Formula & Symmetry & Theory & Remark & Magnetic moment per atom [μB per atom] \\
\hline
Ti5Be2B4 & Immm & r²SCAN & - & 0.00 \\
CsCo2O4 & I-4, #82 & r²SCAN & - & 0.14 \\
CaRhBe & Pnma, #62 & GGA-PBE & - & 0.00 \\
BaLuCuSe3 & Cmcm & HSE & - & 0.00 \\
Cs2ReO2F4 & C2/m, #12 & r²SCAN & the magnetic order is undecided & 0.11 \\
AgPb3 & Pm-3m & r²SCAN & - & 0.00 \\
RbSb & Cmmm, #65 & r²SCAN+rVV10 & - & 0.00 \\
Cr3V3O10 & P-1, #2 & r²SCAN+U & - & 0.81 \\
Li2MnN2 & I41/amd & r²SCAN & - & 0.00 \\
V2Os5AlB2 & P4/mbm, #127 & GGA-PBE & - & 0.00 \\
BaCoMnOS2 & Pmm2, #25 & r²SCAN & - & 0.00 \\
ScTiSi2 & Pmn21, #31 & r²SCAN & - & 0.00 \\
PbF2 & P-62c & r²SCAN & - & 0.00 \\
SrCaZnN2 & I4mm, #107 & r²SCAN & - & 0.00 \\
MgCoO2 & Fd-3m, #227 & r²SCAN+U & - & 0.75 \\
Y2ScAs2 & P4/mbm & GGA-PBE & - & 0.00 \\
RaIBr & Pnma & r²SCAN+rVV10 & - & 0.00 \\
KFeSiO4 & P63, #173 & GGA-PBE & - & 0.00 \\
rock-salt SrS & Fm-3m & HSE & - & 0.00 \\
NaCuSe & F-43m, #216 & r²SCAN & - & 0.00 \\
FeSiF6 & C2, #5 & r²SCAN+U & - & 0.00 \\
Ti7In & P-6m2, #187 & r²SCAN & - & 0.00 \\
TiCoRhGe & F-43m & r²SCAN & - & 0.50 \\
NaLi2Cl3 & P42/mnm & r²SCAN & - & 0.00 \\